DFT results

formula	functional	d_min(C–Ta), adsorbate C to surface Ta [Å]	maximum C-C bond length within the adsorbate [Å]	maximum C-H bond length within the adsorbate [Å]
cyclo[CCHCHCHCH] adsorbed on N-terminated ε-TaN(10-11)	rev-vdW-DF2	2.25	1.47	1.10